Calculated properties

compound  symmetry  case  theory  remark  ²⁹Si principal hyperfine coupling constant (smallest in magnitude) [MHz]  ²⁹Si principal hyperfine coupling constant (intermediate in magnitude) [MHz]  ²⁹Si HF tensor principal value Aii (largest in magnitude) [MHz]
3C-SiC  F-43m  Cu on Si's site, 3C polytype, charge +1, spin 1, about C3v symmetry, nucleus: Si with 4 C at 1.88 to 1.89 Å, 3.06 Å from the atom with the most spin, mean of 3 alike  HSE06  the isotropic part lacks core polarization  8.78  9.08  9.47